Simulation summary

Task: estimate the DFT (r2SCAN) result for Na₃H₂F (No. 164).
Answer: density ρ 1.901 g/cm^3, mean nearest-neighbor separation 2.350 angstrom, unit-cell edge length a 3.333 angstrom, lattice constant c 8.168 angstrom and mean distance d_avg of the 6 nearest atoms from the Na site 2.358 angstrom

Task: estimate the r²SCAN+D3(BJ) result for Ta3Nb3S4 (Amm2).
Answer: density ρ 9.149 g/cm^3, mean nearest-neighbor separation 2.567 angstrom, unit-cell edge length a 4.690 angstrom, unit-cell edge length b 4.690 angstrom, lattice constant c 15.67 angstrom and average distance from Nb to its 8 nearest neighbors 2.762 angstrom